Computed values

crystal	symmetry	theory	result
KMgI2Cl	P21/m	r²SCAN+rVV10	number of electrons in occupied 3p states per K atom 6.0; potassium 3p band centre (filled states only, valence band top at zero) -12.41 eV; number of electrons in occupied 5p states per I atom 5.7; iodine 5p band centre (filled states only, valence band top at zero) -1.33 eV; number of electrons in occupied 3p states per Cl atom 5.8; chlorine 3p band centre (filled states only, valence band top at zero) -1.92 eV
Ag2NiF6	P42/mnm	r²SCAN+U	number of electrons in occupied 4d states per Ag atom 9.3; occupied Ag 4d band center relative to the Fermi level -2.53 eV; number of electrons in occupied 3d states per Ni atom 8.1; occupied Ni 3d band center relative to the Fermi level -2.48 eV; number of electrons in occupied 2p states per F atom 5.7; occupied F 2p band center relative to the Fermi level -3.67 eV